Computed values

Within PBEsol, ReSTe (space group F-43m) is found to have a longitudinal sound velocity v_l (polycrystalline) of 3.962 km s⁻¹, a shear sound speed (polycrystalline) of 2.258 km s⁻¹ and a Θ_D (elastic) of 270.8 K.

Within PBEsol, cubic NiCo3 (space group Pm-3m) (remark: doubtful) is found to have a longitudinal sound velocity v_l (polycrystalline) of 6.491 km s⁻¹.

Within PET-OMat-S (machine-learned potential), Cs2NaInF6 double perovskite is found to have a longitudinal sound velocity v_l (polycrystalline) of 3.462 km s⁻¹, a shear sound speed (polycrystalline) of 1.916 km s⁻¹ and a Θ_D (elastic) of 239.8 K.

Within PET-OMat-S (machine-learned potential), cubic Cd3GaC (space group Pm-3m) is found to have a longitudinal sound velocity v_l (polycrystalline) of 3.152 km s⁻¹, a shear sound speed (polycrystalline) of 1.245 km s⁻¹ and a Θ_D (elastic) of 153.7 K.

half-Heusler MgCuSb was studied in PET-OMat-S (machine-learned potential), where its longitudinal sound velocity v_l (polycrystalline) equals 4.467 km s⁻¹, its shear sound speed (polycrystalline) equals 2.503 km s⁻¹ and its Θ_D (elastic) equals 304.6 K.

Within PET-OMat-S (machine-learned potential), zinc-blende CdSe (space group F-43m) is found to have a longitudinal sound velocity v_l (polycrystalline) of 3.506 km s⁻¹, a shear sound speed (polycrystalline) of 1.712 km s⁻¹ and a Θ_D (elastic) of 184.5 K. In the lab, CdSe (P63mc) shows a longitudinal speed of sound of 3.63 km/s, a transverse speed of sound of 1.54 km/s (300 K) and a Debye temperature of 181 K.

Within PBE, cubic ZnSn3Te4 (space group Pm-3m) is found to have a longitudinal sound velocity v_l (polycrystalline) of 3.458 km s⁻¹, a shear sound speed (polycrystalline) of 1.986 km s⁻¹ and a Θ_D (elastic) of 209.5 K.

S (space group P3221) was studied in PBEsol (remark: doubtful), where its longitudinal sound velocity v_l (polycrystalline) equals 3.227 km s⁻¹, its shear sound speed (polycrystalline) equals 1.832 km s⁻¹ and its Θ_D (elastic) equals 209.8 K. Experiment gives S (α, orthorhombic, Fddd) a Debye temperature of 527 K (298 K).

Within r2SCAN, cubic ordered Cd0.25Hg0.75Te (space group P-43m) is found to have a longitudinal sound velocity v_l (polycrystalline) of 2.839 km s⁻¹, a shear sound speed (polycrystalline) of 1.369 km s⁻¹ and a Θ_D (elastic) of 139.3 K.

tetragonal Ga2AlAs3 (space group I-4m2) was studied in PBEsol, where its longitudinal sound velocity v_l (polycrystalline) equals 5.193 km s⁻¹, its shear sound speed (polycrystalline) equals 2.982 km s⁻¹ and its Θ_D (elastic) equals 346.0 K.

Within PET-OMat-S (machine-learned potential), cubic Co3TlN (space group Pm-3m) is found to have a longitudinal sound velocity v_l (polycrystalline) of 5.031 km s⁻¹, a shear sound speed (polycrystalline) of 2.606 km s⁻¹ and a Θ_D (elastic) of 381.8 K.

Within r2SCAN, hexagonal ordered Si0.5Ge0.5 (space group P63/mmc) is found to have a longitudinal sound velocity v_l (polycrystalline) of 5.152 km s⁻¹, a shear sound speed (polycrystalline) of 2.637 km s⁻¹ and a Θ_D (elastic) of 336.5 K.